Computed values

Ca3 Pb1 (space group #221); GGA-PBEsol (remark: doubtful); N(E) within ~0.4 eV of EF: 0.370 states/eV per atom
Be1 Cu1 Ir1 Li1 (space group #216); GGA-PBE; N(E) within ~0.4 eV of EF: 0.265 states/eV per atom
C5 Nb2 Ta3 (space group #166), Hf_Ta (site 1 of 2), 16.7% Hf; r2SCAN+D3(BJ)-ATM+SOC; N(E) within ~0.4 eV of EF: 0.312 states/eV per atom
Hf1 Mo1 N2 (space group #187), neutral H_i, 36-atom cell; GGA-PBEsol; N(E) within ~0.4 eV of EF: 0.277 states/eV per atom